First-principles data

AcCrO6Po in P-31c was studied in DFT (r2SCAN), where its density-of-states mass of conduction electrons equals 2.0 m0, its CB effective density of states at 300 K equals 7.3e+19 cm^-3, its energy difference from the first conduction band to the next with the same spin equals 0.03 eV, its hole eff. mass equals 5.9 m0, its mdh* equals 7.0 m0 and its effective valence band density of states (300 K) equals 4.7e+20 cm^-3.